Calculations on Fe on the Ga site next to Mg on the Ga site (Fe_Ga–Mg_Ga) in monoclinic Ga₂O₃ (charge 0, spin 2, on the Ga site with 6 O at a mean 2.00 Å and the Ga site with 6 O at a mean 2.00 Å, about C1 symmetry, nucleus: Mg with 6 O at 1.99 to 2.16 Å, part of the defect, 3.05 Å from the atom with the most spin) with DD-PBE0 on HSE06 geometries yield a quadrupole coupling eQVzz/h of ²⁵Mg of 7.54 MHz and a net spin on the atom (in its Voronoi cell) of 0.004 electrons.
With PBEsol on HSE06 geometries, we obtain for Mg on Ti's site next to a vacancy of O in rutile TiO2 (P42/mnm) (charge +1, spin 1/2, about C1 symmetry, nucleus: Mg with 5 O at 1.95 to 2.02 Å, part of the defect, 2.0 Å from the atom with the most spin) (remark: this charge is never the stable one) a quadrupole coupling eQVzz/h of ²⁵Mg of 11.2 MHz and a net spin on the atom (in its Voronoi cell) of -0.003 electrons.
With DD-PBE0 on HSE06 geometries, we obtain for Mg on the In site next to Si on the In site (Mg_In–Si_In) in bixbyite In₂O₃ (charge +1, spin 1/2, on the In site with 6 O at a mean 2.18 Å and the In site with 6 O at a mean 2.19 Å, about C1 symmetry, nucleus: Mg with 5 O at 2.06 to 2.15 Å, part of the defect, 2.13 Å from the atom with the most spin) (remark: a lower, rearranged state exists) a quadrupole coupling eQVzz/h of ²⁵Mg of 7.98 MHz and a net spin on the atom (in its Voronoi cell) of -0.004 electrons.
With PBEsol on HSE06 geometries, we obtain for Sc on Mg's site next to interstitial H in MgO (Fm-3m) (charge +1, spin 1/2, about C3v symmetry, nucleus: Mg with 6 O at 2.06 to 2.14 Å, 3.62 Å from the atom with the most spin, mean of 6 alike) (remark: this charge is never the stable one) a quadrupole coupling eQVzz/h of ²⁵Mg of -1.72 MHz and a net spin on the atom (in its Voronoi cell) of 0.003 electrons.
Calculations on C on the N site next to Mg on the Al site (C_N–Mg_Al) in 2H-AlN (charge +1, spin 1/2, about C1 symmetry, nucleus: Mg with 3 N at 1.99 to 2.05 Å and 1 C at 2.37 Å, part of the defect, 2.37 Å from the atom with the most spin) with HSE06 (remark: this charge is never the stable one) yield a quadrupole coupling eQVzz/h of ²⁵Mg of 16.1 MHz, a field-gradient asymmetry η of 0.36, a net spin on the atom (in its Voronoi cell) of 0.042 electrons, a net s spin on the atom (in its PAW sphere) of 0.002 electrons, a net p spin on the atom (in its PAW sphere) of 0.007 electrons and a net d spin on the atom (in its PAW sphere) of 0.003 electrons.
Calculations on Mg on Si's site next to Mg on Si's site in 4H-SiC (P63mc) (4H polytype, charge 0, spin 2, on the hexagonal site of Si and the quasi-cubic site of Si, about C1 symmetry, nucleus: Mg with 4 C at 2.05 to 2.15 Å, part of the defect, 2.09 Å from the atom with the most spin) with PBEsol on HSE06 geometries (remark: a state with opposed spins is lower; the ground state is unsure) yield a quadrupole coupling eQVzz/h of ²⁵Mg of -10.1 MHz and a net spin on the atom (in its Voronoi cell) of 0.079 electrons.
Calculations on C on the N site next to Mg on the B site (C_N–Mg_B) in hexagonal BN (at the measured lattice, charge +1, spin 1/2, about Cs symmetry, nucleus: Mg with 3 N at 2.01 to 2.10 Å and 1 C at 2.10 Å, part of the defect, 2.01 Å from the atom with the most spin) with r2SCAN on HSE06 geometries yield a quadrupole coupling eQVzz/h of ²⁵Mg of -13.3 MHz and a net spin on the atom (in its Voronoi cell) of 0.014 electrons.
Calculations on Li on the Zn site next to Mg on the Zn site (Li_Zn–Mg_Zn) in InGaZnO₄ (P2/m, #10) (Ga and Zn ordered in rows, charge +1, spin 1, about Cs symmetry, nucleus: Mg with 5 O at 1.97 to 2.17 Å, part of the defect, 4.11 Å from the atom with the most spin) with PBEsol on HSE06 geometries yield a quadrupole coupling eQVzz/h of ²⁵Mg of -2.33 MHz and a net spin on the atom (in its Voronoi cell) of 0.000 electrons.
Calculations on Mg on the Al site next to Mg on the Al site (Mg_Al–Mg_Al) in alpha-Al₂O₃ (charge +1, spin 3/2, about C1 symmetry, nucleus: Mg with 6 O at 1.94 to 2.18 Å, part of the defect, 1.99 Å from the atom with the most spin) with HSE06 (remark: the ground state is unsure) yield a quadrupole coupling eQVzz/h of ²⁵Mg of 11.9 MHz, a field-gradient asymmetry η of 0.66, a net spin on the atom (in its Voronoi cell) of 0.004 electrons, a net s spin on the atom (in its PAW sphere) of -0.003 electrons, a net p spin on the atom (in its PAW sphere) of -0.001 electrons and a net d spin on the atom (in its PAW sphere) of 0.002 electrons.
Calculations on Mg on the Ga site next to Mg on the Ga site (Mg_Ga–Mg_Ga) in zinc blende GaP (F4̄3m, #216) (charge -1, spin 1/2, about C2v symmetry, nucleus: Mg with 4 P at 2.45 to 2.49 Å, part of the defect, 2.49 Å from the atom with the most spin, mean of 2 alike) with r2SCAN on HSE06 geometries (remark: probably depends on the cell's size) yield a quadrupole coupling eQVzz/h of ²⁵Mg of 5.17 MHz and a net spin on the atom (in its Voronoi cell) of 0.025 electrons.
Calculations on Li on the Ga site next to Mg on the Ga site (Li_Ga–Mg_Ga) in wurtzite GaN (P6₃mc, #186) (charge -1, spin 1, about Cs symmetry, nucleus: Mg with 4 N at 2.02 to 2.05 Å, part of the defect, 2.04 Å from the atom with the most spin) with r2SCAN on HSE06 geometries yield a quadrupole coupling eQVzz/h of ²⁵Mg of 5.52 MHz and a net spin on the atom (in its Voronoi cell) of 0.003 electrons.
With PBEsol on HSE06 geometries, we obtain for Mg on the Hf site next to an interstitial Cu atom (Mg_Hf–Cuᵢ) in m-HfO₂ (charge 0, spin 1/2, about C1 symmetry, nucleus: Mg with 6 O at 2.01 to 2.33 Å and 1 Cu at 2.46 Å, part of the defect, 2.46 Å from the atom with the most spin) a quadrupole coupling eQVzz/h of ²⁵Mg of 4.54 MHz and a net spin on the atom (in its Voronoi cell) of -0.002 electrons.
With HSE06, we obtain for Cu on the Zn site next to Mg on the Zn site (Cu_Zn–Mg_Zn) in zincite (ZnO) (charge 0, spin 1/2, about C1 symmetry, nucleus: Mg with 4 O at 1.95 to 1.97 Å, part of the defect, 3.24 Å from the atom with the most spin) a quadrupole coupling eQVzz/h of ²⁵Mg of 1.10 MHz, a field-gradient asymmetry η of 0.13 and a net spin on the atom (in its Voronoi cell) of -0.001 electrons.